Task: estimate the r2SCAN+rVV10 result for Pa-3 PdAs2(100) on P-4m2 Si3Ge(210) [diamond structure (310)].
Answer: shortest film–substrate distance 2.34 angstrom and interfacial dipole 0.32 eV

Task: estimate the r2SCAN+rVV10 result for P6$_{3}$/mmc Zn (10$\bar{1}$0) on a Cmcm CaPtO$_{3}$ (001) substrate.
Answer: shortest film–substrate distance 1.95 angstrom

Task: estimate the r2SCAN+rVV10 result for Fm$\bar{3}$m Al (100) on a Pc Ag$_{2}$ZnSiO$_{4}$ (010) substrate.
Answer: shortest film–substrate distance 1.82 angstrom and interfacial dipole -0.56 eV

Task: estimate the r2SCAN+rVV10 result for Pa$\bar{3}$ PdAs$_{2}$ (110) on a Pnma LaLuO$_{3}$ (001) substrate.
Answer: shortest film–substrate distance 2.17 angstrom and interfacial dipole 0.94 eV

Task: estimate the r2SCAN+rVV10 result for Pm-3m LuPd(110) on F-43m ZnSe(110).
Answer: shortest film–substrate distance 2.48 angstrom and interfacial dipole -0.96 eV

Q: What does r2SCAN+rVV10 give for Cmcm CaTi$_{2}$O$_{4}$ (001) on a R$\bar{3}$c Al$_{2}$O$_{3}$ (01$\bar{1}$2) substrate?
A: The shortest film–substrate distance is 1.85 angstrom and the interfacial dipole is 0.01 eV.

Task: estimate the r2SCAN+rVV10 result for R$\bar{3}$m Bi$_{3}$Se$_{4}$ (0001) on an I4/mmm KAgO (211) substrate.
Answer: shortest film–substrate distance 2.88 angstrom and interfacial dipole 1.44 eV

Q: What does r2SCAN+rVV10 give for Pa-3 PdSb2(111) on I41/amd NbBO4(110)?
A: The shortest film–substrate distance is 2.15 angstrom.